Computed values

Compound	System	Method	Remark	Result
wurtzite GaN doped with 8.33% Er on the cation sites	single-domain, fully relaxed Ga44Er4N48 supercell, one special quasi-random structure	r²SCAN+rVV10	-	clamped-ion piezoelectric constant e33 -0.87 C m⁻²; internal-relaxation part of the piezoelectric stress coefficient e33 1.95 C m⁻²; frozen-ion elastic constant C33 427 GPa
hexagonal wurtzite Al0.75Sc0.25N having Ca on 6.25% of its cation sites and compensating vacancies on 2.08% of its N sites	single-domain, fully relaxed Al33Sc12Ca3N47 supercell, one special quasi-random structure	r²SCAN+rVV10	-	clamped-ion piezoelectric constant e33 -0.37 C m⁻²; internal-relaxation part of the piezoelectric stress coefficient e33 2.94 C m⁻²; frozen-ion elastic constant C33 361 GPa
wurtzite ZnO doped with 33.3% Mg on the cation sites	(0001) film, -3% epitaxial strain, one Zn32Mg16O48 SQS supercell, single-domain state	r²SCAN+rVV10	-	clamped-ion piezoelectric constant e33 -0.56 C m⁻²; internal-relaxation part of the piezoelectric stress coefficient e33 1.60 C m⁻²; frozen-ion elastic constant C33 346 GPa
polar orthorhombic (space group No. 29) Hf0.5Zr0.5O2 co-substituted with Y (12.5% of cation sites) and Ge (6.25% of cation sites) plus compensating O-site vacancies (3.12% of O sites)	zero external stress, one Hf13Zr13Y4Ge2O62 SQS supercell, one domain, index 1 for the long axis and 3 for the polar axis, pointing along P relative to fluorite	r²SCAN+rVV10	functionals disagree widely	clamped-ion piezoelectric constant e33 0.50 C m⁻²; internal-relaxation part of the piezoelectric stress coefficient e33 -1.61 C m⁻²
HfO2:Sc (Pca2₁, 6.25% cation-site substitution, 1.56% of O sites vacant for charge balance)	zero external stress, one Hf30Sc2O63 SQS supercell, one domain, index 1 for the long axis and 3 for the polar axis, pointing along P relative to fluorite	r²SCAN+rVV10	-	clamped-ion piezoelectric constant e33 0.59 C m⁻²; internal-relaxation part of the piezoelectric stress coefficient e33 -1.84 C m⁻²; frozen-ion elastic constant C33 449 GPa
cerium-doped HfO2 in the polar Pca2_1 phase, Ce on 6.25% of cation sites	ε_biax = -3%, (001) film, one Hf30Ce2O64 SQS, monodomain, axes: 1 long, 3 along P (P = 0 in fluorite)	r²SCAN+rVV10	functionals disagree widely	clamped-ion piezoelectric constant e33 0.69 C m⁻²; internal-relaxation part of the piezoelectric stress coefficient e33 -1.29 C m⁻²
wurtzite Al0.83Sc0.17N doped with 12.5% Y on the cation sites	single-domain, fully relaxed Al34Sc8Y6N48 supercell, one special quasi-random structure	r²SCAN+rVV10	-	clamped-ion piezoelectric constant e33 -0.50 C m⁻²; internal-relaxation part of the piezoelectric stress coefficient e33 2.77 C m⁻²; frozen-ion elastic constant C33 371 GPa
polar orthorhombic (space group No. 29) HfO2 co-substituted with Gd (6.25% of cation sites) and Si (3.12% of cation sites) plus compensating O-site vacancies (1.56% of O sites)	zero external stress, one Hf29Gd2SiO63 SQS supercell, one domain, index 1 for the long axis and 3 for the polar axis, pointing along P relative to fluorite	r²SCAN+rVV10	-	clamped-ion piezoelectric constant e33 0.57 C m⁻²; internal-relaxation part of the piezoelectric stress coefficient e33 -1.38 C m⁻²; frozen-ion elastic constant C33 449 GPa
wurtzite AlN doped with 8.33% Gd on the cation sites	(0001) film, -3% epitaxial strain, one Al44Gd4N48 SQS supercell, single-domain state	r²SCAN+rVV10	-	clamped-ion piezoelectric constant e33 -0.64 C m⁻²; internal-relaxation part of the piezoelectric stress coefficient e33 1.68 C m⁻²; frozen-ion elastic constant C33 492 GPa
wurtzite AlN alloyed with Sr and Ti at 25% and 25% of the cation sites, respectively	single-domain, fully relaxed Al24Sr12Ti12N48 supercell, one special quasi-random structure	r²SCAN+rVV10	-	clamped-ion piezoelectric constant e33 -0.63 C m⁻²; internal-relaxation part of the piezoelectric stress coefficient e33 2.13 C m⁻²; frozen-ion elastic constant C33 327 GPa
polar orthorhombic (Pca21) HfO2 with La on 6.25% of the cation sites, compensating vacancies on 1.56% of the O sites and uncompensated vacancies on 1.56% of the O sites	stress-free, one quasi-random Hf30La2O62 cell, single domain, axis 1 the long one and 3 along the polarization as counted from fluorite	r²SCAN+rVV10	-	clamped-ion piezoelectric constant e33 0.55 C m⁻²; internal-relaxation part of the piezoelectric stress coefficient e33 -2.08 C m⁻²; frozen-ion elastic constant C33 430 GPa
wurtzite AlN with Mg on 8.33% of the cation sites and Si on 8.33% of the cation sites	(0001) film at +2% biaxial strain, one quasi-random Al40Mg4Si4N48 cell, single domain	r²SCAN+rVV10	-	clamped-ion piezoelectric constant e33 -0.31 C m⁻²; internal-relaxation part of the piezoelectric stress coefficient e33 2.22 C m⁻²; frozen-ion elastic constant C33 432 GPa
polar orthorhombic (Pca21) ZrO2 with N on 3.12% of the anion sites and H on 3.12% of the anion sites	zero stress, Zr32O60N2H2 supercell, single domain, axis 1 ∥ long axis, axis 3 ∥ P (fluorite reference)	r²SCAN+rVV10	-	clamped-ion piezoelectric constant e33 0.64 C m⁻²; internal-relaxation part of the piezoelectric stress coefficient e33 -1.87 C m⁻²; frozen-ion elastic constant C33 424 GPa
o-HfO2 (Pca21) with 6.25 cation % Y filled layer by layer into adjacent cation planes stacked along [001] and compensating vacancies at 1.56% of the O positions	zero stress, Hf30Y2O63 supercell, single domain, axis 1 ∥ long axis, axis 3 ∥ P (fluorite reference)	r²SCAN+rVV10	-	clamped-ion piezoelectric constant e33 0.58 C m⁻²; internal-relaxation part of the piezoelectric stress coefficient e33 -1.97 C m⁻²; frozen-ion elastic constant C33 440 GPa
titanium-doped HfO2 in the polar Pca2_1 phase, Ti on 25% of cation sites	zero external stress, one Hf24Ti8O64 SQS supercell, one domain, index 1 for the long axis and 3 for the polar axis, pointing along P relative to fluorite	r²SCAN+rVV10	-	clamped-ion piezoelectric constant e33 0.67 C m⁻²; internal-relaxation part of the piezoelectric stress coefficient e33 -2.74 C m⁻²; frozen-ion elastic constant C33 458 GPa
wurtzite GaN alloyed with Zn and Sn at 8.33% and 8.33% of the cation sites, respectively	single-domain, fully relaxed Ga40Zn4Sn4N48 supercell, one special quasi-random structure	r²SCAN+rVV10	-	clamped-ion piezoelectric constant e33 -0.83 C m⁻²; internal-relaxation part of the piezoelectric stress coefficient e33 1.75 C m⁻²; frozen-ion elastic constant C33 441 GPa
wurtzite GaN alloyed with Be and Si at 16.7% and 16.7% of the cation sites, respectively	single-domain, fully relaxed Ga32Be8Si8N48 supercell, one special quasi-random structure	r²SCAN+rVV10	-	clamped-ion piezoelectric constant e33 -0.79 C m⁻²; internal-relaxation part of the piezoelectric stress coefficient e33 1.43 C m⁻²; frozen-ion elastic constant C33 511 GPa
wurtzite AlN doped with 8.33% La on the cation sites	(0001) film, +1% epitaxial strain, one Al44La4N48 SQS supercell, single-domain state	r²SCAN+rVV10	-	clamped-ion piezoelectric constant e33 -0.48 C m⁻²; internal-relaxation part of the piezoelectric stress coefficient e33 2.18 C m⁻²; frozen-ion elastic constant C33 415 GPa
wurtzite AlN alloyed with Zn and Ge at 25% and 25% of the cation sites, respectively	single-domain, fully relaxed Al24Zn12Ge12N48 supercell, one special quasi-random structure	r²SCAN+rVV10	-	clamped-ion piezoelectric constant e33 -0.68 C m⁻²; internal-relaxation part of the piezoelectric stress coefficient e33 1.64 C m⁻²; frozen-ion elastic constant C33 467 GPa
wurtzite AlN alloyed with Zn and Ta at 4.17% and 2.08% of the cation sites, respectively	single-domain, fully relaxed Al45Zn2TaN48 supercell, one special quasi-random structure	r²SCAN+rVV10	-	clamped-ion piezoelectric constant e33 -0.47 C m⁻²; internal-relaxation part of the piezoelectric stress coefficient e33 2.03 C m⁻²; frozen-ion elastic constant C33 466 GPa
silicon-doped Hf0.5Zr0.5O2 in the polar Pca2_1 phase, Si on 3.12% of cation sites	zero external stress, one Zr16Hf15SiO64 SQS supercell, one domain, index 1 for the long axis and 3 for the polar axis, pointing along P relative to fluorite	r²SCAN+rVV10	-	clamped-ion piezoelectric constant e33 0.59 C m⁻²; internal-relaxation part of the piezoelectric stress coefficient e33 -1.90 C m⁻²; frozen-ion elastic constant C33 434 GPa
wurtzite GaN alloyed with Mg and Ti at 8.33% and 8.33% of the cation sites, respectively	single-domain, fully relaxed Ga40Mg4Ti4N48 supercell, one special quasi-random structure	r²SCAN+rVV10	-	clamped-ion piezoelectric constant e33 -0.88 C m⁻²; internal-relaxation part of the piezoelectric stress coefficient e33 1.87 C m⁻²; frozen-ion elastic constant C33 430 GPa
HfO2:Sc (Pca2₁, 6.25% cation-site substitution, 1.56% of O sites vacant for charge balance)	ε_biax = -3%, (001) film, one Hf30Sc2O63 SQS, monodomain, axes: 1 long, 3 along P (P = 0 in fluorite)	r²SCAN+rVV10	-	clamped-ion piezoelectric constant e33 0.65 C m⁻²; internal-relaxation part of the piezoelectric stress coefficient e33 -1.03 C m⁻²; frozen-ion elastic constant C33 477 GPa
wurtzite AlN with Sc on 41.7% of the cation sites	stress-free, one quasi-random Al28Sc20N48 cell, single domain	r²SCAN+rVV10	functionals disagree widely	clamped-ion piezoelectric constant e33 -0.50 C m⁻²; internal-relaxation part of the piezoelectric stress coefficient e33 3.38 C m⁻²